{"formula": "GaN", "sg": "P63mc", "case": "recoiling N atom, wurtzite structure, bonded to 4 Ga, 192-atom cell at 0 K, kicked along [0.19 0.81 -1 0.17], 14° from pointing at a bonded neighbour, on a line that passes 0.5 Å from the Ga atom 1.9 Å ahead, one trajectory after a recoil of 20.6 eV", "xc": "DFT-r2SCAN", "remark": "not checked against measurements", "E_stored (relaxed defect configuration) [eV]": 6.48}
{"formula": "indium phosphide (InP)", "sg": "F-43m", "case": "P knock-on, primary knock-on atom with 4 bonds to In, initial kinetic energy 15.7 eV, directed along [-0.08 -1 -0.75], 33° from head-on with a bonded neighbor, aimed 0.7 Å wide of the P atom 4.1 Å ahead, one 144-atom simulation at 0 K", "xc": "PBEsol on r²SCAN geometries", "remark": "not checked against measurements", "E_stored (relaxed defect configuration) [eV]": 3.29}